DFT results

gallium impurity on the Si site at the 4H-SiC(0001)/Ti₃SiC₂(0001) interface, incorporated dose: 3.05x10^14 at/cm2; r2SCAN (remark: a lone dopant may differ; an idealized interface; this method failed its lab check on Si and Ge); n-SBH shift relative to the undoped interface 0.30 eV
cubic ErNiSb(110)/cubic BP(110) heterostructure; r²SCAN+rVV10 with HSE06 band edges (remark: 4f levels left out); band offset VBM(film) − VBM(substrate) 0.43 eV; band offset CBM(film) − CBM(substrate) -1.13 eV